Simulation summary

Calculations on LuCuTeSe (P3m1) with r²SCAN yield an electronic contribution to the dielectric constant of 10.14, a lowest optical phonon frequency at Γ of 70 cm^-1 and a phonon ω_max of 192 cm^-1.
Calculations on Li2S (Pnma) with r²SCAN yield an electronic contribution to the dielectric constant of 4.09, a lowest optical phonon frequency at Γ of 82 cm^-1, a highest phonon frequency at Γ with the non-analytical term correction of 499 cm^-1, a lowest IR-active phonon frequency of 134 cm^-1 and a static birefringence Δn(0) of 0.69.
Calculations on Sc2O3 (R-3c) with r²SCAN yield an electronic contribution to the dielectric constant of 4.39, a lowest optical phonon frequency at Γ of 209 cm^-1 and a highest phonon frequency at Γ with the non-analytical term correction of 729 cm^-1. Experimentally, Sc2O3 (Ia-3) has an electronic permittivity of 4 (from n squared).
With r²SCAN, we obtain for CdZn2PBr3 (Pm) an electronic contribution to the dielectric constant of 4.61.